First-principles data

formula & space group & system & theory & result \\
\hline
SrHfSb6 & Cm & at 1.5 GPa & DFT-PBE & maximum distance from Hf to its first-shell neighbors 3.284 Å; change in cell volume -3.803 % \\
InGaSSe & - & 2D sheet, biaxially strained in plane by +3% & DFT (LDA) & E_strain 13.31 meV/atom; avg. in-plane σ_2D (tension > 0) 2.361 N/m \\